First-principles data

Calculations on HfNbWO6(AsO4) in P2 (carriers: holes) with HSE yield a hole mass in HSE06, in the lightest direction of 0.21 mₑ, an assured density-of-states mass of the holes in HSE06 of 3.52 mₑ, a complexity factor of the holes in HSE06 of 18.5, an assured complexity factor of the holes in HSE06 of 13.7 and a least vertical distance from the holes' band to the next, near its edge, in HSE06 of 0.07 eV.
With HSE, we obtain for LiGa$_{3}$Sb$_{2}$S$_{2}$ in P$\bar{4}$m2 (carriers: holes) a hole mass in HSE06, in the lightest direction of 0.20 mₑ, a hole mass in HSE06, in the heaviest direction of 2.33 mₑ, an assured density-of-states mass of the holes in HSE06 of 0.33 mₑ, a complexity factor of the holes in HSE06 of 1.3, an assured complexity factor of the holes in HSE06 of 1.3 and a least vertical distance from the holes' band to the next, near its edge, in HSE06 of 0.31 eV.